DFT results

* Rb2TlNbSe4 in I-42m: r²SCAN+rVV10 crystallographic density D_x 4.92 g cm⁻³, decomposition energy (negative if stable) 20 meV per atom, atomisation energy per atom 3.80 eV/atom
* Hg2Cd3S4Cl2 in Cm: r²SCAN+rVV10 ΔE_f -0.69 eV/atom
* KAs2F7 in Imm2: r²SCAN+rVV10 atomic volume 15.5 Å³ per atom
* D022 NbNi3: r2SCAN meta-GGA shear modulus of elasticity 96 GPa, modulus of elasticity in tension 254 GPa
* ZrW8Al in R3m: GGA-PBE crystallographic density D_x 15.97 g cm⁻³, decomposition energy (negative if stable) 125 meV per atom, atomisation energy per atom 7.66 eV/atom, density of states at the Fermi energy 0.48 per eV per atom
* Li2Fe3O5 in P1: r²SCAN+U ΔE_f -1.83 eV/atom
* Cs2SnF6 in P-3m1: r2SCAN meta-GGA calculated electronic band gap 6.65 eV
* EuBeCl4 in I41/amd: r²SCAN+U, with Eu²⁺ and U = 5 eV lowest empty 4f level in r2SCAN+U 12.1 eV, position of the highest occupied 4f level (r2SCAN+U) 1.6 eV
* WSeS in Pnma: r²SCAN+rVV10 ΔE_f -0.76 eV/atom
* KBiF6 in Fm-3m: GGA-PBE calculated electronic band gap 3.17 eV
* CaAl2O4 in Fd-3m, compare: structure: BEEF-vdW formation energy calculated with the BEEF-vdW functional -2.950 eV/atom, formation energy uncertainty from the BEEF-vdW ensemble 0.368 eV/atom, ensemble standard deviation of the energy relative to the lower-energy structure reported in its trial 12 meV per atom, ensemble probability of a negative energy relative to the trial's reported lower-energy structure 0.0 % [experiment: CaAl2O4 (orthorhombic): formation enthalpy = -3.444 eV/atom]
* Cs3Si5H in P63/mmc: G0W0 with the Bethe-Salpeter equation (from r²SCAN) lowest G₀W₀-BSE excitation energy at Q = 0 2.42 eV, calculated binding energy of the exciton associated with the optical gap 0.60 eV
* CsYCdTe3 in R3m, compare: structure: GGA-PBEsol V_PBEsol 36.80 Å³ per atom, E_form at the PBEsol level -1.042 eV/atom
* AgHgSbS3 in Cmc21: r2SCAN meta-GGA crystallographic density D_x 5.84 g cm⁻³, decomposition energy (negative if stable) 68 meV per atom, atomisation energy per atom 2.64 eV/atom
* LaFeGe3 in I4mm: r2SCAN meta-GGA compression modulus 85 GPa
* PrFe3CoSi4 in I4/mmm: r2SCAN meta-GGA crystallographic density D_x 6.72 g cm⁻³, decomposition energy (negative if stable) 35 meV per atom, density of states at the Fermi energy 0.48 per eV per atom
* Ta4PtSi in P4/nbm: GGA-PBE total magnetic moment per atom 0.00 Bohr magnetons per atom
* Sr3MnFeO7 in I4mm: r2SCAN meta-GGA (remark: the magnetic order is undecided) total magnetic moment per atom 0.00 Bohr magnetons per atom
* KSnCl3 in Pnma: G0W0 with the Wannier-Mott model (from r²SCAN) lowest G₀W₀-BSE excitation energy at Q = 0 3.15 eV
* NH2Cl3 in P21/m: r²SCAN+D4 crystallographic density D_x 1.93 g cm⁻³, decomposition energy (negative if stable) 257 meV per atom
* BiGaO3 in R3c: r²SCANh atomic volume 12.0 Å³ per atom
* NaTaO3 in R-3: r2SCAN meta-GGA compression modulus 90 GPa
* Zr2RhZn in Fm-3m: r2SCAN meta-GGA atomic volume 18.1 Å³ per atom
* Ba9Dy4Ga2O18 in P-3c1: HSE06 hybrid DFT atomic volume 16.6 Å³ per atom
* Ba2CuSnO5 in P4/mmm: r²SCAN+rVV10 total magnetic moment per atom 0.00 Bohr magnetons per atom
* ordered Mg0.5Zn0.5O in R-3m: HSE06 hybrid DFT ΔE_f -2.11 eV/atom
* Ni4BeB in P4/nbm: r2SCAN meta-GGA ΔE_f -0.28 eV/atom
* K2VF6 in I4/mmm: r2SCAN meta-GGA atomic volume 15.2 Å³ per atom
* Mn2ScNbO6 in R3: r2SCAN meta-GGA atomic volume 11.5 Å³ per atom
* Hg3MnTe4 in P-43m: HSE06 hybrid DFT calculated min. direct gap 0.76 eV
* Co3Pt in P63/mmc: r2SCAN meta-GGA crystallographic density D_x 12.80 g cm⁻³, decomposition energy (negative if stable) 24 meV per atom, atomisation energy per atom 5.06 eV/atom, density of states at the Fermi energy 0.64 per eV per atom
* SrMnCl4 in I41/a: r²SCAN+U atomic volume 26.5 Å³ per atom